r²SCAN+rVV10 gives the band of the antisymmetric deformation of CH3 bonded to C (mixed with the scissor of CH2 bonded to two C; 3 modes per cell) at the reacting site after the step N-H* + Si(nPr)(OMe)3 → N-Si(nPr)(OMe)2* + MeOH on (0001) surface of β-Si3N4 bearing 6.0 NH2 and 6.0 NH per square nanometer (1.5 nm² cell) (remark: such values missed their lab check in r2SCAN+rVV10; the product may have lower forms) a mean harmonic wavenumber weighted by IR intensity of 1484 1/cm and a harmonic wavenumber with deuterium substituted for hydrogen of 1074 1/cm.
HSE06 on r²SCAN geometries predicts that a Zn atom (bonded to 4 O at 1.88 to 2.02 Å) in amorphous oxide of In and Zn in the atomic ratio 1:5 (defect-free, quenched sample 4) (remark: such values missed their lab check; a learned potential made the glass) has a C_Q(⁶⁷Zn) of -23.9 MHz.
DFT-r2SCAN predicts that Cu on Zn's site next to a vacancy of Zn in wurtzite ZnO (P63mc) (net spin 3 μB at charge 0 and 2 μB at charge -1) (remark: such values missed their lab check) has an emission linewidth at 0 K for electron capture by the 0 charge state of 0.30 eV.
HSE06 on r²SCAN geometries gives a Zn atom (neighbours O at 1.85, 1.90 and 1.95 Å; nearest metal Ga at 2.85 Å; 2.48 Å from the defect) at an O vacancy (charge +2; the missing O was bonded to 2 Ga and 1 Zn; nearest metals Ga at 1.9 Å, Ga at 2.1 Å, Zn at 2.5 Å, Ga at 3.4 Å and Ga at 3.5 Å) in amorphous Ga-Zn oxide (Ga:Zn = 2:1) (remark: such values missed their lab check; a learned potential made the glass) a C_Q(⁶⁷Zn) of 47.8 MHz and an asymmetry parameter of the nuclear quadrupole interaction of 0.71.
HSE06 on r²SCAN geometries gives a Ga atom (bonded to 5 O at 1.84 to 2.09 Å) in amorphous oxide of In and Ga in the atomic ratio 2:1 (defect-free, quenched sample 4) (remark: such values missed their lab check; a learned potential made the glass) a C_Q(⁷¹Ga) of 24.0 MHz.
one-shot HSE06 on r²SCAN+rVV10 orbitals and geometries gives a slab model of the monoclinic ZrO2 (-111) surface (P21/c, free-standing, 6 cation layers) (bare, doped with 1 Al for Zr and 1 F for O per 44 Å² cell, dopants in the middle layers) (remark: not checked against measurements; the k-mesh can miss a band edge) an IP (surface with the higher vacuum level) of 7.62 eV, an ionization energy of the surface with the lower vacuum level of 7.58 eV, an EA (higher-vacuum-level surface) of 2.46 eV, an electron affinity Eea of the termination with the lower vacuum energy of 2.42 eV and a calculated energy gap (counting any surface states) of 5.16 eV.
r²SCAN+rVV10 predicts that InMe3 adsorbed on Ge(110), with one H on each top Ge atom (coverage 0.74 per nm², intact) has a closest bonding distance of adsorbate In to surface H of 2.33 angstrom.
DFT-r2SCAN gives Be(Al)–Sc(Al) in wurtzite AlN (No. 186) (charge +1, C1 symmetry, atom: the defect's Be, with 3 N as neighbours) (remark: a nearby empty level may soften the modes too much) a largest principal self-force constant with all other atoms frozen of 12.2 eV/Å², a second-largest eigenvalue of the single-atom Hessian (all other atoms frozen) of 11.1 eV/Å² and a lowest eigenvalue of the single-atom Hessian (all other atoms frozen) of 5.39 eV/Å².
rev-vdW-DF2 on r²SCAN+rVV10 geometries predicts that the reaction Si-H + HBr → Si-Br + H2 of one molecule with one Si-H bond in hydrogenated amorphous silicon carbon nitride (SiCN:H) with 21 at.% H (model composition Si46N32C26H28) (at one 1.49 Å bond picked for a low transition state, with the attacked Si bonded to H at 1.49, N at 1.81, C at 1.94 and C at 2.13 Å, and the leaving H to 1 Si) (remark: barely checked against measurements; the glass is a bond-switching model; this glass's gap and easiest reactions may be those of defects; probably about 0.2 eV too low, to judge by coupled cluster on molecules; the highest of 2 saddles) has an energy of the activated complex relative to the free gas and the bare glass of -0.10 eV and an activation energy relative to the molecule's lowest-energy state next to the bond of 0.44 eV.
HSE06-D3(BJ)//r²SCAN+rVV10 predicts that the ligand transfer F* + SiHCl(CH3)2 → Cl* + SiHF(CH3)2, which hands Cl to a top Pb atom (originally bonded to 7 F) on (111)-oriented β-PbF2 surface (1.35 nm² cell) (remark: not checked against measurements) has an adsorption energy of the reactant in the initial state, negative when bound of -0.55 eV.
r²SCAN + one-dimensional multiphonon theory with HSE06 coupling predicts that As on Si's site next to interstitial F in diamond cubic Si (Fd-3m) (net spin 0 μB at charge +2 and 1 μB at charge +1) (remark: one charge is never the lowest (negative U); the pair isn't bound at some charges; such values missed their lab check badly, and real capture can be far faster) has a direct NMP hole capture cross section, 300 K, charge state +1 of 8.3e-18 cm².
HSE06 ΔSCF on r²SCAN geometries gives an O atom (of a hydroxyl; neighbours Zn at 1.98 Å (which has 4 O), Zn at 2.22 Å (5 O), In at 2.28 Å (6 O); H at 0.990 Å; 0.99 Å from the defect) at interstitial H (charge -1; as a hydroxyl; nearest metals Zn at 2.1 Å, Zn at 2.4 Å, In at 2.7 Å, In at 2.8 Å and In at 2.9 Å) in amorphous oxide of In and Zn in the atomic ratio 2:1 (remark: a learned potential made the glass; it may ionize in a larger cell; metals trap two of the electrons, and in HSE06 such forms are almost never as stable as charge +1; without the cell's charged background, about 0.2 eV higher per unit of positive charge) an O 1s XPS binding energy shift vs. the mean over O atoms in the defect-free film of 1.03 eV.
TASK predicts that C_O with added H near the a-HfO2/a-InGaZnO4 interface (3.1 Å into the amorphous InGaZnO4 from interface 1) (remark: one site in one model; a metastable level in HSE06; the glass itself may hold the carrier; the passivant doesn't stay bonded at the defect; includes a wider rearrangement of the stack; an unsure charge correction; its depth differs with its charge; the same calculation in HSE06 missed its lab check) has a (+6/+5) charge transition level above the VBM of amorphous InGaZnO4 of 0.10 eV.
HSE06 on r²SCAN geometries predicts that an O atom (bonded to 2 In and 1 Ga; 2.70 Å from the defect) at an O vacancy (charge 0; the missing O was bonded to 3 In and 1 Ga; nearest metals Ga at 1.6 Å, In at 2.1 Å, In at 2.6 Å, In at 2.6 Å and Ga at 3.6 Å) in amorphous oxide of In and Ga in the atomic ratio 1:1 (remark: such values missed their lab check; a learned potential made the glass) has a C_Q(¹⁷O) of 5.58 MHz.
TASK on r²SCAN geometries predicts that heavily magnesium-doped GaSb (F-43m, 1.1×10²¹ dopant atoms/cm³ on 6.25% of the gallium sites) (periodic array of neutral dopants, at the undoped r2SCAN+rVV10 lattice, no spin-orbit coupling) (remark: not checked against measurements) has a VBM energy of the doped crystal relative to the pristine VBM, after alignment at the host cores of 0.091 eV, a retained spectral weight at the valence band maximum (VBM) of 97 %, a Mg-projected weight of the valence-band edge of 0.5 %, a dopant-induced CB edge shift (host-core reference) of 0.185 eV, an unfolded spectral weight of the conduction band minimum of 86 % and a Mg share of the CB edge of 0.2 %.
DFT-HSE06 gives a Hf atom (bonded to 1 H at 1.90 Å and 5 O at 2.04 to 2.16 Å; bonded to the added H; 1.5 Å into the amorphous HfO2 from the interface) at an O vacancy with added H (charge +1; 0.5 Å into the amorphous HfO2 from the interface) in a stack of amorphous HfO2 on amorphous Al2O3 (remark: one small model of the interface; includes a wider rearrangement of the stack; atoms move off their sites) a ground-state intrinsic atomic orbital charge q_IAO of Hf of 1.48 e.
r²SCAN on HSE06 geometries predicts that S(O)–F(i) in monoclinic HfO2 (No. 14) (charge 0, spin 1/2, on the O site with 3 Hf at a mean 2.08 Å, about C1 symmetry, nucleus: F with 3 Hf at 2.24 to 2.52 Å, 4 O at 2.38 to 2.55 Å and 1 S at 2.54 Å, part of the defect, 2.54 Å from the atom with the most spin) (remark: this charge is never the stable one; in a test radical the isotropic part was over 25% off the all-electron value) has an isotropic ¹⁹F hyperfine coupling constant of 28.5 MHz and an anisotropic hf coupling A_aniso of ¹⁹F (A∥ = A_iso + 2A_aniso) of 26.1 MHz.
ωB97M-V/SMD//B3LYP-D4 with no outer waters gives aqueous [Fe(C3H4N2)3(H2O)3]³⁺ (octahedral, sextet, ligand bound by 3 ring N, protonated at ring N ×3; ligand, in any protonation state: imidazole) a net atomic charge of iron from intrinsic atomic orbitals of 1.93 e, a mean intrinsic atomic orbital charge per imidazole ligand of 0.22 e, an average IAO charge per water ligand of 0.13 e, an IAO charge on the most positive H of 0.447 e and an integrated spin density on Fe of 4.36.
DFT-r2SCAN gives gallium-doped Zn2SnO4 (P4122) with Ga substituting on 3.12% of Zn sites (7.7×10²⁰ cm⁻³) (periodic array of neutral dopants, site beside 6 O, at the undoped r2SCAN lattice, site symmetry 2, no spin-orbit coupling) (remark: the same calculation in HSE06 missed its lab check; another form is close in energy, and other methods may prefer it) a calculated energy gap change of the dopant-free host with an equal number of excess electrons in a homogeneous neutralizing background of -0.010 eV, an optical band gap widening (undoped host, same electron concentration, jellium background) of 0.955 eV, an optical mass m_opt with the donors replaced by host atoms and jellium at the same free-electron count of 0.398 mₑ and an unscreened plasma frequency of the undoped host with the same number of electrons in a jellium background of 1.63 eV.
DFT-HSE06 gives the Au(In) defect in bixbyite In2O3 (No. 206) (charge +1, spin 1/2, on the In site with 6 O at a mean 2.18 Å, about Ci symmetry, nucleus: In with 6 O at 2.12 to 2.28 Å, 3.38 Å from the atom with the most spin, mean of 2 alike) (remark: this charge is never the stable one) a CQ(¹¹⁵In) of 180 MHz, a nuclear quadrupole coupling asymmetry η of 0.56, a Voronoi atomic spin population ρ of -0.002 electrons, a s-orbital spin population in the atom's PAW sphere of -0.002 electrons and a p contribution to the site's PAW-sphere spin magnetisation of -0.001 electrons.
r²SCAN+rVV10 gives amorphous Ta2O5 with OH (rearranged, 3.1 HCl adsorbed per nm²) (1.27 nm² cell) (remark: one patch of a glass that a learned potential made; the starting surface has a lower form) a highest occupied state of the slab's upper half relative to the vacuum level of -7.64 eV and a lowest empty level of the top half of the slab, measured from vacuum of -4.23 eV.
optB88-vdW//rev-vdW-DF2 gives the reaction NiCp2* → Ni(cyclo[CCHCHCHCH])(Cp)* + H* on Ni/Si-terminated NiSi(111) precovered with 5.2 Cl per nm² (1.54 nm² cell) (remark: the same calculation in rev-vdW-DF2 missed its lab check on clean surfaces' barriers; the layer rearranges into a higher form than its reference, and a lower one may exist; the search may have missed a lower arrangement of the layer) a reaction barrier measured from the adsorbed reactant of 1.11 eV and an ETS(covered) − ETS(clean), both relative to the gas phase of 0.73 eV.
HSE06 on r²SCAN geometries predicts that a Ga atom (bonded to 4 O at 1.87 to 1.89 Å) in amorphous In-Ga-Zn-O (In:Ga:Zn = 3:1:1) (defect-free, quenched sample 6) (remark: such values missed their lab check; a learned potential made the glass) has a C_Q(⁷¹Ga) of -12.8 MHz.
DFT-r2SCAN gives the Pt(Si) defect in zinc-blende CSi (charge +1, 1 unpaired electron) (remark: rough, as its electronic state depends on the k-points; sensitive to a small gap between the defect's levels) an on-site force constant of Pt along the softest direction of 14.2 eV/Å², an on-site force constant of Pt along the intermediate principal axis of 19.9 eV/Å² and a largest eigenvalue of the on-site force-constant matrix of Pt of 19.9 eV/Å².
DFT-HSE06 gives Al(Si)–H(i) in α-quartz O2Si (No. 154) (net spin 1 μB at charge -1 and 0 μB at charge -2) (remark: one charge is never the lowest (negative U); the pair isn't bound at some charges) a charge-state transition level (-2/-1) referenced to the VBM of 5.82 eV and a charge-state transition level (-2/-1) under the CBM of 2.01 eV.
DFT-HSE06 gives interstitial H near the interface of SiO2 on relaxed Si0.25Ge0.75(001) (1.2 Å into the amorphous SiO2 from interface 2, bonded to 1 Ge at charge +1, bonded to 1 Si at charge -1) (remark: one site in one model; a metastable level; its rebonding leaves an atom further out short of a bond; its depth differs with its charge; this method missed its lab check; includes rebonding) a vertical charge transition level above the Si0.25Ge0.75 VBM (charge 0 → -1) of 0.70 eV, an ionic relaxation energy in charge state -1 after a vertical transition from charge state 0 of 0.61 eV and a ΔQ (0/-1) of 11.3 amu^½ Å.
DFT-r2SCAN predicts that a Ga atom (bonded to 4 O; 2.87 Å from the defect) at interstitial H (charge -1; as H on metal; nearest metals Ga at 1.5 Å, Ga at 2.3 Å, Ga at 2.9 Å, Ga at 3.3 Å and In at 3.4 Å) in amorphous oxide of In and Ga in the atomic ratio 1:5 (remark: such values missed their lab check; a learned potential made the glass; usually not the lowest form at this charge) has a C_Q(⁷¹Ga) of -25.8 MHz and an asymmetry parameter of the nuclear quadrupole interaction of 0.64.
PBEsol on HSE06 geometries predicts that Al on Y's site next to interstitial O in cubic Y2O3 (Ia-3) (charge +1, spin 1/2, on the Y site with 6 O at a mean 2.28 Å, about C1 symmetry) (remark: this charge is never the stable one) has a total spin population on the Al atoms of 0.00 electrons, a total spin population on the O atoms of 1.02 electrons and a total spin population on the Y atoms of -0.01 electrons.
optB88-vdW//rev-vdW-DF2 predicts that MoO2F2 adsorbed on Mo(110) with a precoverage of 10.7 NH nm⁻² (1.12 nm² cell) (remark: the same calculation in rev-vdW-DF2 missed its lab check on clean surfaces; the layer rearranges into a higher form than its reference, and a lower one may exist; it may split as it lands) has a ΔΔE_ads vs. clean surface (positive = weaker binding) of 1.34 eV.
rev-vdW-DF2 on r²SCAN+rVV10 geometries predicts that the reaction Si-Si + HBr → Si-Br + H-Si of one molecule with one Si-Si bond in hydrogenated amorphous silicon carbide (a-SiC:H, 42 at.% H, Si40C44H60 cell) (mean over 3 typical bonds) (remark: the same calculation in r2SCAN+rVV10 missed its lab check on reaction energies; the glass is a bond-switching model; many such bonds gave no path) has an E(product) − E(empty glass) − E(free molecule) of 0.61 eV.
DFT-r2SCAN gives an O vacancy decorated with 2 H near the interface of Al2O3 on an Ga-terminated GaAs(001) substrate (0.1 Å into the amorphous Al2O3 from interface 1, the upper cation-terminated (001) face of GaAs against Al2O3) (remark: one site in one model; a metastable level in HSE06; the passivant doesn't stay bonded at the defect; includes a wider rearrangement of the stack; the same calculation in HSE06 missed its lab check) a (+4/+3) charge transition level above the VBM of GaAs of 0.36 eV.
PW6B95-D3(BJ)//ωB97X-D3(BJ) gives the reactant complex of the gas-phase abstraction Pt(acac)2 + CH3 → Pt(CH3C(O)CHC(CH2)O)(acac) + CH4 (doublet; acac: acetylacetonate) (remark: not checked against measurements) a 298 K enthalpy referenced to the isolated reactants of -5.6 kJ/mol.